1. K2Ag3In in Pmma, (101) surface: r2SCAN surface energy 0.40 J/m2
2. CsRaBiTeO6 in P42/mmc: r2SCAN (remark: with spin-orbit coupling) energy above competing phases 31 meV/atom